DFT results

* α-cristobalite SiO2(101) with 4.9 single silanols per nm², C atom (in C3NiO3; bonded to O and Ni; one of 3 alike) of the adsorbed product of the step Ni(CO)4 → Ni(CO)3* + CO, coverage 0.61 per nm²: PBEsol ΔSCF on r2SCAN+rVV10 geometries (remark: its lab check passed, but had no case like this; the product may have lower forms; less sure, as electrons probably drifted into a level that the hole pulls down) C 1s binding energy (referenced to the vacuum level of the adsorbate-free surface, calibrated to one measured line) 292.87 eV
* TiSi2 (titanium disilicide) (space group Cmcm, No. 63), free-standing (010) nanofilm (thickness 2.93 nm), 21 atomic layers, both faces Si-terminated and cut 1.99 Å above the next Ti layer, 300 K, current along [001]: PBEsol on rescaled r2SCAN geometries (remark: not checked against measurements) ballistic conductance per width G/W at -0.2 eV relative to the Fermi level 17.1 G₀/nm, ballistic conductance per width G/W at -0.1 eV relative to the Fermi level 16.7 G₀/nm, ballistic conductance per width G/W at +0.1 eV relative to the Fermi level 16.0 G₀/nm, ballistic conductance per width G/W at +0.2 eV relative to the Fermi level 15.8 G₀/nm
* AuAl2 (purple plague) (space group Fm-3m, No. 225), vacancy-mediated migration of Mo, on Al's site, paired with a vacancy of Al: RPBE on r2SCAN geometries (remark: not checked against measurements; a moment differs between the k-meshes; activation energies built on it missed their lab check) migration energy for three-dimensional diffusion 2.32 eV
* orthorhombic antipolar polymorph of Hf0.5Zr0.5O2 with Pbca symmetry, clamped to the polar phase's (011) plane at 0% biaxial strain, in its own lowest orientation, one quasi-random Hf16Zr16O64 cell: r2SCAN+rVV10 effective number of nearest neighbors of Hf 6.9, mean bond length around Hf 2.138 angstrom, effective number of nearest neighbors of Zr 6.8, mean bond length around Zr 2.150 angstrom, effective number of nearest neighbors of O 3.5, mean bond length around O 2.141 angstrom
* W(110) with one threefold-site O atom per two top-layer W atoms (2×1 periodicity), O atom (in O2Ru; bonded to Ru, and to 3 W of the surface) of reacted RuO4 (split into O2Ru (on W) and 2 × O (on W)), coverage 0.88 per nm²: RPBE ΔSCF on r2SCAN+rVV10 geometries (remark: its lab check passed, but had no case like this; other products may be lower) O 1s BE (vs. EF, one-point calibration to experiment) 530.71 eV
* the gas-phase dissociative electron attachment e⁻ + PdCpH → PdH⁻ + Cp: r2SCAN-D4//ωB97X-D3(BJ) (remark: not checked against measurements) thermochemical threshold at 0 K 0.83 eV
* clean (001) facet of m-WO3, etch step CH2F2(g) → CH2F (on 1 O) + F (on 1 W) (CH2F2 breaking its C-F bond), 1.08 nm² cell: r2SCAN+rVV10 (remark: not checked against measurements) E(TS) − E(adsorbed state) 1.38 eV, TS energy relative to separated reactants 0.74 eV, reverse activation energy 1.38 eV, highest overall barrier between any state and a later state on the energy profile 1.38 eV
* amorphous In-Ga-Zn-O (In:Ga:Zn = 1:4:1), O atom (neighbours Ga at 1.92 Å (which has 5 O), Ga at 1.95 Å (3 O), Zn at 2.04 Å (4 O), Ga at 2.14 Å (6 O); 2.47 Å from the defect) at an O vacancy holding two H (charge 0; as two H on metals; the missing O was bonded to 1 In, 1 Ga and 1 Zn; nearest metals Ga at 1.7 Å, Zn at 2.1 Å, In at 2.3 Å, Ga at 3.3 Å and Ga at 3.7 Å): LAK on r2SCAN geometries (remark: such values missed their lab check; a learned potential made the glass) C_Q (e²qQ/h) of ¹⁷O -2.23 MHz, ηQ 0.69
* wurtzite AlN (space group P63mc), Sc on Al's site next to a vacancy of N, charge +2, spin 1/2, about Cs symmetry, nucleus: N with 4 Al at 1.84 to 1.93 Å, 3.55 Å from the atom with the most spin, mean of 2 alike: DFT-HSE06 integrated p spin density inside the atomic PAW sphere 0.013 electrons
* pristine Ag(111), ordered monolayer of the carboxylic acid C13H23F3O2 (R-COOH → RCOO* + ½ H2, R = 12,12,12-trifluorododecyl), 4.63 molecules per nm², 1 per cell: optB88-vdW on rev-vdW-DF2 geometries (remark: this kind of calculation missed its lab check; such changes were mostly too negative; noisy by about 0.05 eV) work function shift relative to the uncoated surface 1.11 eV
* HCHO* dissociation into HCO* + H* on the Mo(110) surface at an acac coverage of 2.3 nm⁻², 1.75 nm² cell, acac: acetylacetonate: r2SCAN+rVV10//rev-vdW-DF2 (remark: not checked against measurements; the layer rearranges into a higher form than its reference, and a lower one may exist; the layer has a lower arrangement that the search missed) reaction energy E_rxn, non-interacting separate adsorbates -0.33 eV
* monoclinic zirconia, Pd dopant on a Zr site (PdZr), charge -3, spin 1/2, about C1 symmetry, nucleus: Zr with 7 O at 2.06 to 2.32 Å, 2.93 Å from the atom with the most spin: r2SCAN on HSE06 geometries local spin population from Voronoi analysis -0.005 electrons